{"compound": "VTa5C6", "space_group": "C2/m", "method": "DFT-r2SCAN", "mean atomic volume [Å³ per atom]": 11}
{"compound": "monoclinic Ga6AlInAs7Sb", "space_group": "Cm", "system": "uniaxial strain ∥ [001]: -1.5%, transverse dimensions constant", "method": "GFN1-xTB (tight binding)", "strain energy Es [meV per atom]": 1.724, "uniaxial normal stress (compression negative) [GPa]": -1.516}
{"compound": "cubic NbCo2Pb", "space_group": "Fm-3m", "method": "MACE-MPA-0 (machine-learned potential)", "lowest q = 0 optical phonon frequency ν_opt (minus sign if imaginary) [cm-1]": 111.5}
{"compound": "orthorhombic Cu10Au2In3Bi", "space_group": "Pmmm", "system": "using the Pd10Au2In3Bi cell parameters", "method": "DFT-r2SCAN", "average nearest-neighbor distance [Å]": 2.795, "mean bond length between the Cu site and its 12 nearest neighbours [Å]": 2.870}
{"compound": "tetragonal RuNi2Pt2Pd", "space_group": "P4/mmm", "method": "DFT (LDA)", "magnetic moment [μB per atom]": 0.2}
{"compound": "RbKP6", "space_group": "P4/mcc", "method": "DFT-r2SCAN", "total-energy difference E − E(ordered I422) [meV per atom]": -1.895}
{"compound": "orthorhombic La2BiAsO4Te2", "space_group": "Amm2", "method": "DFT-PBEsol", "lowest q = 0 optical phonon frequency ν_opt (minus sign if imaginary) [cm-1]": -54.90}
{"compound": "monoclinic Fe2Ir3", "space_group": "C2/m", "system": "↑↑ spin arrangement", "method": "DFT-PBEsol", "mean atomic volume [Å³ per atom]": 13}
{"compound": "trigonal Ir3RhPt2", "space_group": "P3m1", "method": "DFT-HSE06", "mean atomic volume [Å³ per atom]": 14}
{"compound": "orthorhombic TaMo3Rh2Co2", "space_group": "Fmm2", "method": "optB88-vdW", "DOS near EF (about ±0.2 eV) [states/eV per atom]": 0.787}
{"compound": "tetragonal Cr2Al", "space_group": "I4/mcm", "method": "DFT-PBEsol", "DOS near EF (about ±0.2 eV) [states/eV per atom]": 1.123}
{"compound": "Lu3Co2Zn", "space_group": "P4/mmm", "method": "DFT-HSE06", "remark": "doubtful", "mean atomic volume [Å³ per atom]": 20}
{"compound": "Cd3SnZnSe5", "space_group": "R3m", "method": "DFT-PBEsol", "mean atomic volume [Å³ per atom]": 22}
{"compound": "tetragonal EuZnSbF", "space_group": "P4/nmm", "system": "strained +1.5% in shear between [001] and [100]", "method": "v2-sregTM", "DOS near EF (about ±0.2 eV) [states/eV per atom]": 2.132, "near-EF spin polarization [%]": 98.82, "largest local magnetic moment (spin contribution) [μB]": 6.554}
{"compound": "TiRuSi", "space_group": "Pnma", "system": "-4.5% biaxial strain in the (001) plane", "method": "mBEEF", "DOS near EF (about ±0.4 eV) [states/eV per atom]": 0.433}
{"compound": "rhombohedral Ga2SeTe2", "space_group": "R3m", "system": "using the Sb2SeTe2 cell parameters", "method": "r2SCAN+rVV10", "remark": "doubtful: a control may not isolate what it is meant to, or may not be quite as described", "DOS near EF (about ±0.2 eV) [states/eV per atom]": 0.313}